Simulation summary

At the r2SCAN+rVV10 level, NH3 adsorbed on bare bixbyite Y2O3(111) (coverage 0.52 per nm², intact) shows a shortest bond from adsorbate N to surface Y of 2.56 Å, a shortest hydrogen bond (N-H···O, from the adsorbate's H to the acceptor) of 2.05 Å and a largest change in N-H bond length on adsorption of 0.015 Å.